Computed values

gaseous AlMe2(NC4H8), name: dimethyl(pyrrolidino)aluminium; ωB97X-D3(BJ); Al–C distance (center to ligand): 1.954 angstrom; Al-N internuclear distance: 1.776 angstrom; ∠C–Al–C: 125 degrees; ∠C–Al–N: 117 degrees